DFT results

monoclinic hafnium oxide (space group P2<sub>1</sub>/c, no. 14), point defect Lu<sub>Hf</sub>, charge +1, spin 1, about C1 symmetry, nucleus: O with 3 Hf at 2.04 to 2.17 Å, 2.72 Å from the atom with the most spin | HSE06 (remark: a lower, rearranged state exists) | oxygen-17 hyperfine interaction tensor eigenvalue closest to zero: -0.28 MHz | ¹⁷O HFC principal value A<sub>ii</sub> (second largest in magnitude): 0.35 MHz | ¹⁷O HFC principal value A<sub>ii</sub> (greatest in magnitude): -18.4 MHz | core correction A<sub>1c</sub> to the ¹⁷O Fermi-contact hyperfine coupling: 5.34 MHz
m-zirconia, (Nb<sub>Zr</sub>–Ga<sub>Zr</sub>) defect complex, charge -1, spin 1/2, about C1 symmetry, nucleus: O with 1 Nb at 2.00 Å and 2 Zr at 2.10 to 2.14 Å, 2.0 Å from the atom with the most spin | HSE06 | oxygen-17 hyperfine interaction tensor eigenvalue closest to zero: -3.09 MHz | ¹⁷O HFC principal value A<sub>ii</sub> (second largest in magnitude): 5.87 MHz | ¹⁷O HFC principal value A<sub>ii</sub> (greatest in magnitude): 9.38 MHz | core correction A<sub>1c</sub> to the ¹⁷O Fermi-contact hyperfine coupling: 0.16 MHz